Compound; Symmetry; System; Theory; Shortest interatomic distance from Cr in the bulk crystal (charge state 0) [Å]; Löwdin charge of Cr in the bulk, charge state 0 [e]; m_Hirshfeld(Cr) in the bulk, q = 0 [Bohr magnetons]; Relaxation volume Ω_rel in the bulk for charge state 0 [Å3]
Si; Fd-3m; Si-site Cr impurity at the 90-degree Shockley partial dislocation, Burgers vector 1/6⟨112⟩, line along ⟨110⟩, glide plane (111), core structure: glide set, with the double-period reconstruction, one defect per 15.4 Å of line; r2SCAN meta-GGA; 2.41; 0.72; 2.75; 3.4